## K4CdCl6 (potassium cadmium chloride) (R-3c, No. 167), (0001) plane strained biaxially by -1.5%
DFT (r2SCAN) results
elastic strain energy: 2.027 meV per atom
mean biaxial stress (tension positive): -0.617 GPa

## GaNbO4 (gallium niobium oxide) (C2/m, No. 12), (001) plane strained biaxially by +4.5%
MACE-MPA-0 (machine-learned potential) results
elastic strain energy: 40.51 meV per atom
mean biaxial stress (tension positive): 9.614 GPa